When the radium calcium arsenide RaCa₂As₂ [#164] is calculated with r2SCAN meta-GGA, the ΔE_f is -1.37 eV atom⁻¹.
When HfTi4NbN6 [P3m1] is calculated with GGA-PBEsol, the near-Fermi-level density of states (DOS, window half-width ≈ 0.4 eV) is 0.405 states/eV per atom.